compound	symmetry	system	expt.	functional	remark	result
hexagonal Sm<sub>2</sub>O<sub>3</sub>	P-3m1, No. 164	calculated at 300 K	Sm2O3 (phase not stated): thermal conductivity 2.07 W/(m K)	r2SCAN	-	κ<sub>ph</sub> 5.7 W/m-K; isotopically pure lattice thermal conductivity 5.7 W/m-K; κ<sub>L</sub> at 100 nm grain size 4.2 W/m-K; thermal diffusivity of the lattice 2.4 mm²/s; isochoric heat capacity Cv 2.34 MJ/(m³ K); anharmonic linewidth/frequency (heat-capacity-weighted, %) 2.9
Tc<sub>2</sub>P<sub>3</sub>	C2/m, No. 12	-	-	r²SCAN+SOC	The undoped crystal's own electrons and holes change the coefficient by 10 μV/K or more up to 10²¹ per cm³ at 300 K, up to 10²¹ at 600 K and up to 10²¹ at 900 K, and the second set's often at heavier doping and lower temperature too. Those values hang on the overlap, and on giving electrons and holes the same relaxation time. r2SCAN can close a real gap. HSE06 gives these bands no gap	thermoelectric power of the undoped crystal along its lowest-resistivity direction at 300 K -3 uV/K; thermoelectric power of the undoped crystal along its lowest-resistivity direction at 600 K -5 uV/K; thermoelectric power of the undoped crystal along its lowest-resistivity direction at 900 K -8 uV/K; Seebeck coefficient S of the undoped material at 300 K along the axis of second-highest conductivity 23 uV/K; Seebeck coefficient S of the undoped material at 600 K along the axis of second-highest conductivity 23 uV/K; Seebeck coefficient S of the undoped material at 900 K along the axis of second-highest conductivity 21 uV/K
Ag<sub>2</sub>Y<sub>2</sub>Se<sub>3</sub>S	Cm, No. 8	-	-	r2SCAN	-	per-axis rms displacement of Ag atoms from equilibrium at 0 K 0.052 Å; per-axis rms displacement of Y atoms from equilibrium at 0 K 0.042 Å; per-axis rms displacement of Se atoms from equilibrium at 0 K 0.043 Å; per-axis rms displacement of S atoms from equilibrium at 0 K 0.053 Å
GeAsTe	Pnna	at 300 K	-	r²SCAN+rVV10	-	median free path of the heat carriers 38 nm; κ-weighted median phonon speed 1.5 km/s; κ-weighted median phonon relaxation time 24 ps
chalcopyrite AgGaS2	I-42d	-	-	r²SCAN+SOC	-	S (undoped, 900 K) -689 uV/K
Sr<sub>3</sub>GeO<sub>5</sub>	I4cm, No. 108	-	-	r2SCAN	signs depend on the cell's orientation	ionic contribution to the electro-optic coefficient r<sub>13</sub> 3.95 pm/V; ionic contribution to the electro-optic coefficient r<sub>33</sub> -1.72 pm/V; ionic contribution to the electro-optic coefficient r<sub>51</sub> 0.99 pm/V
MgBaF<sub>4</sub>	Cmc2<sub>1</sub>, No. 36	electrons in the conduction band	-	HSE06+SOC	-	Seebeck coefficient S at T = 300 K and doping concentration 1e+18 cm⁻³ -411 uV/K; Seebeck coefficient S at T = 300 K and doping concentration 1e+19 cm⁻³ -220 uV/K; Seebeck coefficient S at T = 300 K and doping concentration 1e+20 cm⁻³ -72 uV/K
La<sub>2</sub>Te<sub>2</sub>S	Cmc2<sub>1</sub>, No. 36	calculated at 600 K	-	r²SCAN+rVV10	-	median free path of the heat carriers 8.3 nm; κ-weighted median phonon speed 1.5 km/s; κ-weighted median phonon relaxation time 5.4 ps